HSE06@PBE gives monoclinic Ge2SiN4 [Pm, monoclinic] (biaxial ε_∥ = +3%, (001) plane) a computed band-gap energy of 3.9 eV.

PBE+D3(BJ) gives monoclinic GaSn11 [Cm, monoclinic] (remark: doubtful: it includes the strain energy of another functional's geometry) a ΔE_f of 0.0 eV atom⁻¹.

Experiment gives KMnF3 (perovskite, Pm-3m) an ordered moment of 5.1 μB (for Mn, neutron diffraction). DFT (PBE) predicts that cubic perovskite potassium trifluoromanganate [Pm-3m, cubic] (AFM, alternating (110) planes) has a largest on-site spin moment of 4.849 Bohr magnetons.

PBE+U gives tetragonal Ba2FeReO6 [I4/mmm, tetragonal] a largest on-site spin moment of 3.730 Bohr magnetons.

LDA (VWN) gives trigonal ordered Zr0.5Ti0.5Te2 [P-3m1, trigonal] a mean density of states in a window of roughly ±0.2 eV centred on E_F of 0.423 states/eV per atom.

DFT (PBE) predicts that hexagonal ScAl2N3 [P63mc, hexagonal] (sheared by +2.25% between the [1-100] and [11-20] axes) has an E(ε) − E(0) of 1.720 meV atom⁻¹ and a stress in shear of 2.055 GPa.

DFT (r2SCAN) predicts that tetragonal La2YAlO6 [P4/mmm, tetragonal] has an atomic volume of 13 Å³/atom.

DFT (PBE) predicts that LiPSe2 [Cc] has a Debye temperature from elastic constants of 224.9 K.

GW (G₀W₀@PBEsol) predicts that tetragonal InAl2PAs2 [I-4m2, tetragonal] (at a pressure of 2 GPa) has a computed lowest direct bandgap of 1.967 eV.

SevenNet-0 (machine-learned potential) gives tetragonal KCuVN2 [P-4m2, tetragonal] a lowest optical-branch frequency at the BZ center (negative for an imaginary mode) of -166.7 cm⁻¹.

SevenNet-0 (machine-learned potential) predicts that monoclinic Hf2ZrMoC4 [C2/m, monoclinic] has an atomic volume of 12 Å³/atom.

HSE06@PBE predicts that cubic K2AgSbBr6 [Fm-3m, cubic] has a computed band-gap energy of 1.5 eV.

PET-OMAD-S (machine-learned potential) predicts that orthorhombic ordered Sn0.75Ge0.25O2 [Cmmm, orthorhombic] has an atomic volume of 11 Å³/atom.

PET-OMat-S (machine-learned potential) predicts that kesterite-type copper zinc tin sulphide (biaxial ε_∥ = -1.6%, (001) plane) has an E(ε) − E(0) of 2.563 meV atom⁻¹ and a direction-averaged in-plane stress σ_ip (positive for tension) of -1.272 GPa.

MACE-MPA-0 (machine-learned potential) predicts that rhombohedral ordered Mg0.5Cd0.5SnO3 [R3, rhombohedral] has an elastic stiffness constant C44 of 42.41 GPa, a Poisson's ratio ν_H in the Hill approximation of 0.316, a polycrystalline longitudinal sound velocity of 5.794 km s⁻¹, a transverse sound velocity v_t of the polycrystalline aggregate of 3.009 km s⁻¹ and a Debye temperature from elastic constants of 431.8 K.

DFT (LDA) predicts that cubic Mg3NH3 [Pm-3m, cubic] has an atomic volume of 10 Å³/atom.